Computed values

- GeSi15 (Cm), neutral Si vacancy (site 7 of 15), 48-atom cell: r2SCAN (remark: doubtful: the moment doesn't fit the electron count, so bands are partly filled on this k-mesh) net spin magnetic moment per cell 1 μB, maximum site-projected spin moment 0.215 μB
- Mg3Zn3S5Se (P3m1, trigonal), Sb on the Zn site (site 1 of 3), substituted fraction x = 1/12: PBEsol (remark: doubtful: the moment doesn't fit the electron count, so bands are partly filled on this k-mesh) net spin magnetic moment per cell 0.778 μB, maximum site-projected spin moment 0.183 μB
- aluminum nitride (AlN), neutral vacant Al site, 36-site supercell: LDA (remark: doubtful) net spin magnetic moment per cell 3 μB
- Y2ScAlO6 (R3), neutral Y vacancy (site 2 of 2), 40-atom cell: r2SCAN+rVV10 net spin magnetic moment per cell 3 μB, maximum site-projected spin moment 0.578 μB